{"formula": "Pt3AgCu8", "sg": "C2/m", "case": "(001) surface, 19.2 Å thick layer", "xc": "DFT (PBEsol)", "remark": "doubtful: the cells may differ in a second way, such as a distortion that only some of them made, so their differences needn't come from the stated change", "work function Φ [eV]": 5.04}
{"formula": "CdAs2", "sg": "I4122", "case": "Hf substituting for Cd, 1 in 8", "xc": "r2SCAN meta-GGA", "lattice parameter a [Å]": 8.098, "c-axis length [Å]": 4.609, "average bond length at the dopant site (4 nearest neighbors) [Å]": 2.650, "per-atom volume change ΔV/V_0 [%]": -0.943}